At the HSE06 ΔSCF on r2SCAN+rVV10 geometries level, a surface Si atom (bonded to 3 Si, and to C of the adsorbate; 1.7 Å below the adsorbate-free surface's top heavy atom; one of 2 alike) beside reacted hexafluorobutadiene (turned into C4H4F6N2 (with H4N2 from the slab, on Si)) on NH2/H-terminated Si(100)-(2×1) (one of each per dimer, all NH2 on the same side of the dimer row) (coverage 0.85 per nm²) (remark: its lab check passed, but had no case like this; other products may be lower) shows a core-level Si 2p3/2 binding energy (from the vacuum level of the adsorbate-free surface, calibrated to one measured line) of 103.85 eV and a core-level Si 2p3/2 binding-energy shift (relative to the substrate's own line) of 0.49 eV.